DFT results

Crystal  Case  Theory  Remark  Isotropic hyperfine coupling constant of ¹⁷⁷Hf [MHz]  ¹⁷⁷Hf dipolar HFC A_dip (A∥ = A_iso + 2A_dip) [MHz]
monoclinic hafnium(IV) oxide  H–Y complex (H_i–Y_Hf), charge -1, spin 1/2, about C1 symmetry, nucleus: Hf with 7 O at 2.04 to 2.26 Å, 5.64 Å from the atom with the most spin  r2SCAN on HSE06 geometries  hardly checked against measurements for such a metal; this charge is never the stable one; the orbital term is left out, and may be large; the isotropic part lacks core polarization  14.8  -0.39